[r²SCAN] Al2CuMo (space group P4/mmm, no. 123), neutral Cu vacancy, 32-atom host supercell: average nearest-neighbor outward relaxation at the defect site = -0.004 angstrom, displacement d_max of the most displaced host atom = 0.019 angstrom
[GGA-PBEsol] GaPd2La (11-20) (space group R-3m, no. 166), d_slab = 6.6 Å: vacuum work function = 3.62 eV
[r²SCAN] Sr8Cd2In2SnSi3 (space group Fmm2): cell volume per atom = 32.9 Å³/atom
[MACE-MPA-0 (machine-learned potential)] CaSr3S4 (space group P4/mmm, no. 123): heat of formation = -2.14 eV per atom
[GGA-PBEsol] Zn3Ni2Ti2 (0001) (space group R-3m, no. 166), d_slab = 12.4 Å: E_surf = 1.37 J/m²
[GFN1-xTB (tight binding)] Ag4Cl2IBr (space group I-4, no. 82): longitudinal acoustic velocity (polycrystalline average) = 3.148 km s⁻¹, transverse acoustic velocity v_T in polycrystalline form = 1.138 km s⁻¹, elastic-constant Debye temperature T_D = 122.9 K
[r2SCAN+rVV10] FeTiK2O6 (space group P4mm, no. 99), Pb incorporated on the Ti sublattice, substituted fraction x = 1/4: DOS within ~0.4 eV of E_F = 0.140 states/eV per atom, spin polarisation of the electronic states near the Fermi level = 20.44 %, net spin magnetization integrated over the cell = 9.363 μB, maximum atom-resolved spin moment = 2.139 μB
[SevenNet-l3i5 (machine-learned potential)] ferroelectric RDP (rubidium dihydrogen phosphate), S incorporated on the O sublattice (next to 1 H and 1 P), substituted fraction x = 1/16: ΔE_sub = 3.01 eV
[HSE] Hf5C4N (100) (space group C2/m, no. 12), d_slab = 9.4 Å: vacuum work function = 4.11 eV
[TM] BaB2VO6 (space group R-3, no. 148): maximum atom-resolved spin moment = 0.970 μB
[r²SCAN] GaIn7P7Sb (space group Cm, no. 8), neutral Ga on the In site (site 4 of 7), 32-atom host supercell: average nearest-neighbor outward relaxation at the defect site = -0.132 angstrom, displacement d_max of the most displaced host atom = 0.159 angstrom
[r²SCAN] InTeS (space group P21/c): a-axis lattice constant = 7.180 angstrom, unit-cell parameter b = 5.152 angstrom, unit-cell parameter c = 9.175 angstrom, volumetric mass density = 5.372 g/cm³, mean nearest-neighbor separation = 2.641 angstrom, conventional unit-cell parameter β = 90.02 degrees